LaIn2N3 in P-3m1 / PBEsol / shear modulus (Hill average): 63.51 GPa / Young's modulus (Hill average): 167.2 GPa / elastic constant C11: 246.2 GPa / elastic constant C12: 110.6 GPa / elastic constant C13: 97.16 GPa